Computed values

When ZnInI4Br (space group R3) is calculated with r²SCAN+U+rVV10, the density is 3.93 g/cm³.
When the thallium cadmium selenide Tl$_{2}$Cd$_{3}$Se$_{4}$ (space group P$\bar{4}$m2, no. 115) is calculated with r²SCAN+rVV10, the density is 6.83 g/cm³, the energy above competing phases is 34 meV/atom and the cohesive energy is 2.76 eV/atom.
We ran r²SCAN+rVV10 on the molybdenum rhenium selenide MoRe$_{2}$Se$_{4}$ (space group P$\bar{1}$, no. 2) and found that its density is 8.81 g/cm³ and its cohesive energy is 5.24 eV/atom.
When HfTi$_{2}$Mo$_{2}$ intermetallic (space group I4/mmm, no. 139) is calculated with PBE, the density is 8.93 g/cm³, the cohesive energy is 5.95 eV/atom and the states at Fermi level is 1.50 per eV per atom.
We ran r2SCAN on VRe intermetallic (space group Pm$\bar{3}$m, no. 221) and found that its density is 14.28 g/cm³, its cohesive energy is 6.55 eV/atom and its states at Fermi level is 0.43 per eV per atom.
We ran r²SCAN+rVV10 on the sodium phosphide Na$_{2}$P$_{3}$ (space group Fmmm, no. 69) and found that its density is 2.15 g/cm³, its energy above competing phases is 26 meV/atom and its cohesive energy is 3.00 eV/atom.
When KLiS2O7 (space group P1) is calculated with r2SCAN, the density is 2.25 g/cm³, the energy above competing phases is 26 meV/atom and the cohesive energy is 4.31 eV/atom.
We ran r2SCAN on the chromium aluminum germanide CrAlGe (space group Fdd2, no. 43) and found that its density is 5.71 g/cm³, its energy above competing phases is 108 meV/atom, its cohesive energy is 3.70 eV/atom and its states at Fermi level is 0.40 per eV per atom.
We ran r2SCAN on CuF$_{3}$ (copper trifluoride) (space group Im$\bar{3}$, no. 204) and found that its density is 4.29 g/cm³, its energy above competing phases is 12 meV/atom and its cohesive energy is 3.28 eV/atom.
We ran PBE on K$_{2}$PdBr$_{6}$ (potassium hexabromopalladate) (space group Fm$\bar{3}$m, no. 225) and found that its density is 3.79 g/cm³, its energy above competing phases is -31 meV/atom and its cohesive energy is 2.49 eV/atom.
We ran r²SCAN+rVV10 on the magnesium nickel antimonide MgNiSb (space group Pnma, no. 62) and found that its density is 6.25 g/cm³, its energy above competing phases is 47 meV/atom, its cohesive energy is 3.56 eV/atom and its states at Fermi level is 0.41 per eV per atom.
In the lab, V2O5 (Pmmn) shows a density of 3.4 g/cm³ (given as relative density) and a cohesive energy of 5.68 eV per atom (atomization enthalpy at 298 K, from measured heats, thermochemical cycle). When V$_{2}$O$_{5}$ (divanadium pentoxide) (space group I2$_{1}$3, no. 199) is calculated with r2SCAN, the density is 1.49 g/cm³ and the cohesive energy is 5.77 eV/atom.
When CsAg (space group P-43m) is calculated with PBE, the density is 3.92 g/cm³ and the cohesive energy is 1.50 eV/atom.
When Rb2CuCoCl6 (space group P4/mmm) is calculated with r²SCAN+U+rVV10, the density is 3.65 g/cm³ and the states at Fermi level is 0.135 per eV per atom.
We ran PBE on Cs2CaTe2 (space group Cmc21) and found that its density is 3.66 g/cm³, its energy above competing phases is 48 meV/atom and its cohesive energy is 2.87 eV/atom.
We ran r²SCAN+rVV10 on the sodium silver palladium bromide NaAgPdBr$_{6}$ (space group R3, no. 146) and found that its density is 5.02 g/cm³, its energy above competing phases is 3 meV/atom and its cohesive energy is 2.61 eV/atom.
When the cesium strontium rhenium oxide CsSr$_{2}$ReO$_{6}$ (space group P4/n, no. 85) is calculated with r2SCAN, the density is 6.26 g/cm³, the energy above competing phases is 18 meV/atom and the cohesive energy is 5.36 eV/atom.
Experiment gives SiC (hexagonal, P63mc) a density of 3.17 g/cm³ (single crystal). Experiment gives SiC (β, F-43m) a cohesive energy of 1227 kJ/mol (0 K, from formation enthalpies). When 21R-SiC (space group R3m) is calculated with PBE, the density is 3.17 g/cm³ and the cohesive energy is 6.41 eV/atom.
We ran r²SCAN+U on the lithium chromium oxide Li$_{2}$CrO$_{3}$ (space group Cmcm, no. 63) and found that its density is 3.18 g/cm³.
As measured, Ag2Se (P212121) has a density of 8.2 g/cm³ (orthorhombic). When orthorhombic disilver selenide is calculated with HSEsol, the density is 8.42 g/cm³ and the energy above competing phases is -45 meV/atom.
We ran optB86b-vdW on SrCaBr4 (space group P2/m) and found that its density is 3.61 g/cm³ and its energy above competing phases is 35 meV/atom.
We ran r²SCAN+rVV10 on NiMn3S4 (space group Fmm2) and found that its density is 3.68 g/cm³, its energy above competing phases is 51 meV/atom and its cohesive energy is 4.35 eV/atom.
We ran PBE on the lanthanum thallium bromide La$_{5}$Tl$_{3}$Br (space group P6$_{3}$/mcm, no. 193) and found that its density is 7.90 g/cm³, its energy above competing phases is -26 meV/atom, its cohesive energy is 3.81 eV/atom and its states at Fermi level is 1.14 per eV per atom.
When the yttrium magnesium boride YMgB$_{8}$ (space group Pmc2$_{1}$, no. 26) is calculated with r2SCAN, the density is 3.34 g/cm³, the energy above competing phases is 62 meV/atom, the cohesive energy is 5.89 eV/atom and the states at Fermi level is 0.12 per eV per atom.
We ran r²SCAN+U on Co2MnWO6 (space group R3) and found that its density is 6.85 g/cm³.
When GeC$_{3}$F (space group P$\bar{3}$m1, no. 164) is calculated with r²SCAN+rVV10, the density is 2.81 g/cm³, the energy above competing phases is 113 meV/atom, the cohesive energy is 6.17 eV/atom and the states at Fermi level is 0.06 per eV per atom.
When CsTi2Te3 (space group P4/mmm) is calculated with r2SCAN, the density is 4.80 g/cm³, the energy above competing phases is 310 meV/atom, the cohesive energy is 3.52 eV/atom and the states at Fermi level is 0.48 per eV per atom.
When Na2GaAlS4 (space group Pc) is calculated with PBE, the density is 2.36 g/cm³, the energy above competing phases is -15 meV/atom and the cohesive energy is 3.65 eV/atom.
When the cesium cobalt oxide Cs$_{3}$Co$_{2}$O$_{5}$ (space group C2/m, no. 12) is calculated with r²SCAN+U, the density is 4.88 g/cm³ and the energy above competing phases is 37 meV/atom.
When the potassium yttrium titanium sulfide KYTiS$_{4}$ (space group Pmma, no. 51) is calculated with r²SCAN+rVV10, the density is 2.73 g/cm³, the energy above competing phases is 68 meV/atom and the cohesive energy is 5.05 eV/atom.
When Tl2HgSe4 (space group Pmn21) is calculated with r²SCAN+rVV10, the density is 7.53 g/cm³ and the cohesive energy is 2.56 eV/atom.
We ran r2SCAN on Pd$_{2}$AgCd intermetallic (space group Fm$\bar{3}$m, no. 225) and found that its density is 10.91 g/cm³, its cohesive energy is 3.33 eV/atom and its states at Fermi level is 0.244 per eV per atom.